Computed values

SnSiO4 in C2 (-2% biaxial strain in the (001) plane) was studied in DFT-PBE, where its a equals 5.213 Å, its b-axis lattice constant equals 9.240 Å, its unit-cell parameter c equals 9.073 Å, its ρ equals 3.204 g/cc, its mean nearest-neighbour distance equals 1.708 Å and its minimum first-shell coordination distance d$_{min}$ of Si equals 1.621 Å.

Within AM05, antiperovskite Sc$_{3}$InB is found to have a DOS near E$_{F}$ (about ±0.2 eV) of 1.071 states/eV per atom.

A 2D form of O2 Pb1 Sn1 (biaxially strained in plane by +3.2%) was studied in DFT-PBE, where its EA equals 2.4 eV.

cubic Sn3 Y1 in Fm-3m was studied in DFT-PBEsol (remark: without LO-TO splitting), where its ω$_{max}$(Γ) equals 108 cm⁻¹.

Within DFT-PBE, Mg3SSe2 in P3m1 (-1% uniaxial strain along [11-20]) is found to have a strain averaged over the two transverse directions of 0.329 %.

Within PET-OMAD-S (machine-learned potential), A15 V3Ge in Pm-3n (-4.5% biaxial strain in the (001) plane, other dimensions held) is found to have an elastic strain energy of 75.97 meV atom⁻¹ and an avg. in-plane stress (+ = tension) of -23.37 GPa.

trigonal Hf1 Mo1 N4 Ti2 in P3m1 (under 3 GPa pressure) was studied in DFT-PBEsol, where its DOS near E$_{F}$ (about ±0.2 eV) equals 0.557 states/eV per atom.

Within PBE+D3(BJ), monoclinic S3 Se5 Sn4 in Cm ((100) plane strained biaxially by +1%) (remark: doubtful) is found to have an electron effective mass m* of 0.29 m0.

Co2Ir2NiCu3 in P1 (-0.8% biaxial strain in the (001) plane) was studied in MACE-MPA-0 (machine-learned potential), where its volume equals 12 Å³/atom.

Within revTPSS, tetragonal Ba2 O6 Ru1 Sn1 in P4/mmm (+1% [100] uniaxial strain) is found to have a DOS near E$_{F}$ (about ±0.2 eV) of 0.265 states/eV per atom, a spin polarisation near the Fermi level of -74.01 % and a largest on-site spin moment of 1.474 μB.

Within MACE-MPA-0 (machine-learned potential), tetragonal zirconium germanate (ZrGeO$_{4}$) in I-4m2 is found to have a minimum optical phonon frequency ω$_{min}$ at the Γ point (imaginary modes negative) of 131.5 cm⁻¹.

Within DFT-PBE, CuAu-ordered Ga2AsSb in P-4m2 (+4.5% uniaxial strain along [001]) (remark: doubtful) is found to have a strain averaged over the two transverse directions of -1.220 %.